Calculated properties

Al3In5P7As (Cm), +3% biaxial strain in the (001) plane, other dimensions held | GLLB-SC | computed smallest valence-to-conduction band gap at the same k-point 1.956 eV
AlB7N8 (Amm2) | GFN1-xTB (tight binding) (remark: doubtful: it relaxed to a cell whose proportions differ from the given one's by over 8%) | V/N 10.7 Å^3/atom
Sn6Ir4Gd (I-42m) | PBE+U | enthalpy of formation -0.40 eV atom⁻¹
CoPd3Ni2 (Amm2), +1% biaxial strain in the (001) plane | DFT (PBEsol) | length of lattice vector a 4.340 Å | b 2.670 Å | lattice parameter c 13.33 Å | crystallographic density D_x 10.66 g/cm3 | mean nearest-neighbour distance 2.531 Å | minimum distance from Pd to its nearest neighbors 2.518 Å
Al3Ga3PAs5 (P3m1) | PET-OMat-S (machine-learned potential) | C44 34.01 GPa
Al2PAs (R3m), at 1.5 GPa | GW (G0W0@PBE) | computed VBM–CBM gap 2.02 eV
Se (P3121), -0.75% biaxial strain in the (0001) plane | SCAN | directional harmonic mean hole mass ⟨1/m_h*⟩⁻¹ 0.241 m_0; vs expt.: unstrained Se (trigonal, P3121): hole mass = 1.4 m_e (density-of-states)
TaMo3S8 (Imm2) | DFT-LDA (remark: doubtful: it includes the strain energy of another functional's geometry) | enthalpy of formation -1.18 eV atom⁻¹
SnSSe (C2/m) | rev-vdW-DF2 | V/N 25.1 Å^3/atom
Zn4SSeTe2 (Pm), at 0.5 GPa | GLLB-SC | computed smallest valence-to-conduction band gap at the same k-point 0.898 eV
In2GaAlP4 (P-4m2), +1% biaxial strain in the (001) plane | DFT (r2SCAN) | electron band mass 0.15 m_0
AlB2N3 (Cmc21) | PBE+D3(BJ) (remark: doubtful: it includes the strain energy of another functional's geometry) | enthalpy of formation -1.12 eV atom⁻¹